Simulation summary

BLYP predicts that a neutral Mo-on-Re antisite in Re2MoO9 (Cmmm) (24-atom cell, from the pure elements) (remark: doubtful: it includes the strain energy of another functional's geometry) has a formation energy of -1.15 eV.

PBEsol predicts that Al3 As1 Ga1 P3 (#8) (-1% biaxial strain in the (001) plane, indexed on the ordered cell) has a lattice constant a of 12.80 Å, a lattice constant b of 3.861 Å and a lattice constant c of 6.799 Å.

PBEsol gives Pd4Ni2Sn3 (Amm2) a formation energy of -0.40 eV per atom.

r²SCAN+rVV10 gives a sheet of 1T-HfS2 (P-3m1) (1 layer) an ionization energy of 6.67 eV.

PBE gives K2HN (R3m) an electron effective mass of 0.30 electron masses.

HSE06 predicts that Ge1 Hf1 O8 Si1 Zr1 (#119) has a computed band gap of 6.44 eV.

r²SCAN predicts that mercury at the indium position (HgIn) in Cu2 In1 La1 O4 (#2) (sublattice concentration 1/4) (remark: doubtful) has a substitution energy of 3.28 eV.

PBEsol predicts that GeSiO4 (F222) (remark: doubtful: it includes the strain energy of another functional's geometry) has a formation energy of -2.15 eV per atom.

PBEsol predicts that chlorine at the sulfur position (ClS) (site 3 of 5) in Hg1 S5 Zn4 (#160) (x_Cl = 20%) has a computed gap between filled and empty levels of 0.000 eV.

revPBE predicts that the (001) surface plane of MnP-type iridium monosilicide (#62) (film 12.6 angstroms in thickness) has a computed band gap of 0.00 eV.

PET-OMAD-S (machine-learned potential) predicts that the (10-10) surface plane of C3 Ta2 Zr1 (#164) (film 8.3 angstroms in thickness) has a surface energy of 4.03 J/m².

HSE06@PBE predicts that a sheet of CdI2-type MgI2 (P-3m1) (3 layers) has an ionization energy of 6.97 eV.